Simulation summary

Task: estimate the r2SCAN+rVV10 result for the reaction Hf-O + HCl → Hf-Cl + H-O of one molecule with one Hf-O bond in amorphous-phase Hf2Si2O5N2 (at one 1.96 Å bond picked for a low product, with the attacked Hf bonded to 6 O, and the leaving O to 2 Hf at an angle of 147° to the bond, before the molecule comes) (remark: a learned potential made the glass).
Answer: atoms-in-molecules (AIM) charge on the Hf undergoing attack 2.64 e and QTAIM charge of the leaving O atom -1.21 e

Q: What does r2SCAN+rVV10 give for the reaction Hf-O + NH3 → Hf-NH2 + H-O of one molecule with one Hf-O bond in amorphous-phase HfAl2O5 (at one 2 Å bond picked as typical, with the attacked Hf bonded to 7 O, and the leaving O to 1 Al and 2 Hf at angles of 103° and 121° to the bond, at the transition state) (remark: a learned potential made the glass; other bonds change too; the attacked bond doesn't fully break)?
A: The atoms-in-molecules (AIM) charge on the Hf undergoing attack is 2.60 e, the QTAIM charge of the leaving O atom is -1.42 e, the q_Bader(N of the molecule) is -1.46 e and the Bader effective charge of the H atom that undergoes transfer is 0.57 e.